1. PdNb2SeS5, two-dimensional crystal: PW91 (remark: doubtful: it includes the strain energy of another functional's geometry) ΔE_mix vs. isostructural 2D PdNb2S6 and 2D PdNb2Se6 3.460 meV per atom